First-principles data

[HSE06+D3(BJ)] C16H14IN3O2 in #1 (remark: doubtful: it includes the strain energy of another functional's geometry): formation enthalpy = -0.07 eV atom⁻¹